Simulation summary

- amorphous HfO2 with 6.7 OH per nm², reaction O-[C4H12NSi]* + Hf(NEtMe)4 → O-Hf(NEtMe)3* + [C4H12NSi]NEtMe (Hf(NEtMe)4 = tetrakis(ethylmethylamido)hafnium) at a full inhibitor layer of bis(dimethylamino)dimethylsilane (bound by SiMe2(NMe2)2 + H* → SiC4H12N* + C2H7N; 1.7 per nm²), 1.19 nm² cell: rev-vdW-DF2//r2SCAN+rVV10 (remark: not checked against measurements; a higher saddle may lie on the way; from a constrained structure, not a true saddle; one patch of a glass that a learned potential made; other bonds change too; the true top may be higher) transition-state energy (relative to the separated reactants) 1.08 eV